When cubic CdCo<sub>16</sub>Ge<sub>7</sub>O<sub>32</sub> [P-43m, cubic] is calculated with r2SCAN+U, the mass per unit volume is 5.86 g cm⁻³, the ΔE vs. competing phases is 37 meV/atom and the total density of states (TDOS) at E<sub>F</sub> is 0.16 per eV per atom.
We ran r²SCAN on rhombohedral Hg<sub>2</sub>NiTeO<sub>6</sub> [R-3, rhombohedral] and found that its mass per unit volume is 9.59 g cm⁻³.